Calculated properties

At the r²SCAN ΔSCF on r²SCAN+rVV10 geometries level, a surface Hf atom (bonded to 4 O and 2 F, and to Cl of the adsorbate; 0.9 Å below the adsorbate-free surface's top heavy atom) beside reacted SiCl4 (split into Cl3Si (on Hf and O) and Cl (on Hf)) on fluorinated (001) surface of monoclinic HfO$_{2}$ with a bridging F coverage of 7.6 nm⁻² (adsorbate coverage of 0.95 per nm²) (remark: its lab check passed, but had no case like this; one of several forms of this termination; the surface is metastable, as it has a lower form; its calibration, in a metal, may not carry over; other products may be lower; less sure for a transition metal in a compound) shows a core-level Hf 4f7/2 binding energy (from the vacuum level of the adsorbate-free surface, calibrated to one measured line) of 23.18 eV.